Computed values

Calculations on trigonal GaInY2C2O2 (space group P3m1, No. 156) with r²SCAN yield a hole mass (harmonic mean over directions) of 0.568 m_e, a shear modulus (Hill average) of 81.59 GPa, a Young's modulus (Hill average) of 206.3 GPa, an elastic constant C11 of 275.1 GPa and an elastic constant C12 of 78.79 GPa.

Calculations on triclinic C4H10Se (space group P1, No. 1) with optB88-vdW yield a hole mass (harmonic mean over directions) of 5.030 m_e.